DFT-r2SCAN run on tetragonal Sc5Mg2Pt2In [P4/mbm, No. 127] finished: average Sc Bader charge = 1.42 e, average Mg Bader charge = 0.59 e, average Pt Bader charge = -3.08 e, average In Bader charge = -2.15 e
DFT-r2SCAN run on monoclinic Tb(OH)2Cl [P21/m, No. 11] finished: electron occupation of the 5d subshell per terbium atom = 1.2, centroid of the occupied Tb 5d PDOS (E_VBM = 0) = -2.75 eV, electron occupation of the 2p subshell per oxygen atom = 4.9, centroid of the occupied O 2p PDOS (E_VBM = 0) = -2.73 eV, electron occupation of the 1s subshell per hydrogen atom = 0.3, centroid of the occupied H 1s PDOS (E_VBM = 0) = -5.44 eV
DFT-r2SCAN run on Ba2CaMoO6 [C2/m] finished: electron occupation of the 5p subshell per barium atom = 5.9, centroid of the occupied Ba 5p PDOS (E_VBM = 0) = -10.63 eV, electron occupation of the 4d subshell per molybdenum atom = 3.3, centroid of the occupied Mo 4d PDOS (E_VBM = 0) = -3.81 eV, electron occupation of the 2p subshell per oxygen atom = 5.1, centroid of the occupied O 2p PDOS (E_VBM = 0) = -1.69 eV
r²SCAN+rVV10 shifted to the HSE06 gap run on monoclinic AgZrBr6 [C2/m, No. 12] finished: calculated energy difference ΔE (absorption onset minus band gap) = 0.08 eV, threshold energy for direct absorption of 10 per micrometer = 1.04 eV, α_direct at λ = 589 nm = 3.7 per μm, photovoltaic efficiency limit of a 0.5 μm film from direct optical transitions = 27.8 %
DFT-r2SCAN run on orthorhombic Zr3NiS [Pnma, No. 62] finished: average Zr Bader charge = 1.16 e, average Ni Bader charge = -1.85 e, average S Bader charge = -1.65 e
DFT-r2SCAN run on orthorhombic FeRh2Pt [Pmm2, No. 25] finished: Fe spin moment magnitude (with SOC) = 3.35 μB, Pt spin moment magnitude (with SOC) = 0.25 μB, net spin magnetisation including spin-orbit coupling = 4.03 μB per formula unit
DFT-r2SCAN run on hexagonal Ta3S4 [P63/m, No. 176] finished: density of states at the Fermi level = 0.44 per eV per atom
r²SCAN with spin–orbit coupling run on monoclinic SrCa5Se6 [C2/m, No. 12] finished: SOC-induced split-off energy of the valence band = 0.40 eV, valence-band spin-splitting energy = 0.00 meV, valence-band spin-splitting strength αv = 0.00 eV Å, spin splitting of the conduction band = 0.00 meV, linear spin-splitting coefficient of the conduction band = 0.00 eV Å
r²SCAN+U run on monoclinic Rb2Cu3NiF12 [C2, No. 5] finished: electron occupation of the 4p subshell per rubidium atom = 6.0, centroid of the occupied Rb 4p PDOS (E_VBM = 0) = -8.43 eV, electron occupation of the 3d subshell per copper atom = 8.8, centroid of the occupied Cu 3d PDOS (E_VBM = 0) = -4.71 eV, electron occupation of the 3d subshell per nickel atom = 8.1, centroid of the occupied Ni 3d PDOS (E_VBM = 0) = -1.78 eV
r²SCAN+rVV10 run on BaRhPdBi2 [P21/m] finished: plasma energy ħω_p = 3.88 eV, vF,rms = 4.92 ×10⁵ m/s, ρ0 × λ = 17.0 ×10⁻¹⁶ Ω m², minimum plasma frequency = 2.74 eV, maximum plasma frequency = 4.34 eV, figure of merit ρλ along the optimal transport axis = 13.5 ×10⁻¹⁶ Ω m²
DFT-r2SCAN run on tetragonal Ta4FeGa [P4/mcc, No. 124] finished: average Ta Bader charge = 0.61 e, average Fe Bader charge = -1.30 e, average Ga Bader charge = -1.13 e
DFT-r2SCAN run on monoclinic La2CoAgGa [P21/m, No. 11] finished: density of states at the Fermi level = 0.76 per eV per atom
r²SCAN+rVV10 run on Li2TiCl6 [R-3] finished: average QTAIM atomic volume of Li = 3.5 Å3, average QTAIM atomic volume of Ti = 8.2 Å3, average QTAIM atomic volume of Cl = 28.8 Å3
DFT-r2SCAN run on orthorhombic CaGd2O4 [Cmcm, No. 63] finished: K/G = 3.30, speed of longitudinal sound waves = 5.03 km s⁻¹, transverse sound velocity = 2.34 km s⁻¹, average elastic wave velocity vm = 2.63 km s⁻¹, Debye temperature = 320 K, κ_min = 0.90 W m-1 K-1
DFT-r2SCAN run on Sn2O(SO4) [P-421c] finished: average QTAIM atomic volume of Sn = 25.3 Å3, average QTAIM atomic volume of S = 3.5 Å3, average QTAIM atomic volume of O = 15.5 Å3
DFT-r2SCAN run on orthorhombic Cu3SeS [Ama2, No. 40] finished: density of states at the Fermi level = 0.50 per eV per atom
DFT-r2SCAN run on triclinic SrMoO3(SeO3) [P-1, No. 2] finished: electron occupation of the 4d subshell per molybdenum atom = 3.4, centroid of the occupied Mo 4d PDOS (E_VBM = 0) = -4.33 eV, electron occupation of the 4p subshell per selenium atom = 2.1, centroid of the occupied Se 4p PDOS (E_VBM = 0) = -4.48 eV, electron occupation of the 2p subshell per oxygen atom = 4.9, centroid of the occupied O 2p PDOS (E_VBM = 0) = -2.53 eV
DFT-r2SCAN run on trigonal FeAu2CrS4 [P-3m1, No. 164] finished: calculated lowest direct bandgap = 0.43 eV, calculated electronic band gap Eg with SOC included = 0.36 eV
r²SCAN+rVV10 run on C34H20 [C2] finished: calculated Eg = 2.29 eV
r²SCAN+U run on monoclinic Al2V2O7 [C2/c, No. 15] finished: normalized volume derivative of the magnetic moment, (V/M)(dM/dV) = 0.06, bulk modulus −V(∂P/∂V) = 128 GPa
r²SCAN+rVV10 run on monoclinic Rb2SiTeSe2 [C2/m, No. 12] finished: average Rb Bader charge = 0.81 e, average Si Bader charge = 1.83 e, average Te Bader charge = -0.91 e, average Se Bader charge = -1.27 e
DFT-HSE06 run on SrMn3(PO4)3 [Imma] finished: calculated Eg = 1.68 eV
DFT-r2SCAN run on orthorhombic Y2Ga3Sn [Pmm2, No. 25] finished: electron occupation of the 5s subshell per tin atom = 1.1, barycentre of the filled part of the Sn 5s band referenced to the Fermi energy = -8.66 eV, electron occupation of the 5p subshell per tin atom = 2.8, barycentre of the filled part of the Sn 5p band referenced to the Fermi energy = -3.44 eV
DFT-r2SCAN run on delta-VO(PO4) finished: theoretical density = 3.01 g/cm^3